Computed values

Crystal; Case; Functional; Remark; Result
dissociation of adsorbed NH2 into adsorbed NH and H on Ru(0001); -; r2SCAN+rVV10//rev-vdW-DF2; not checked against measurements; energy of reaction with all species adsorbed separately -0.77 eV
MoOF4_ads + AlH2_ads → MoOF3_ads + AlH2F_ads over Mo(110); -; optB88-vdW//rev-vdW-DF2; this method puts whole depositions too far uphill; energy of reaction with all species adsorbed separately -1.38 eV
α-cristobalite SiO2(101) with a single-silanol density of 4.9 nm⁻²; "reaction O-TaCl4* + H → O-TaCl3* + HCl (ligand's removal by a hydrogen atom; following O-H* + TaCl5 → O-TaCl4* + HCl; the grafted Ta is bonded to one O and one OH of the surface), periodic cell with a 1.63 nm² cross section"; rev-vdW-DF2//r2SCAN+rVV10; not checked against measurements; "overall reaction energy ΔE (isolated reactants → isolated products) -0.73 eV; E(adsorbed products before desorption) − E(separated reactants) -0.79 eV; desorption energy of the gas-phase product 0.06 eV"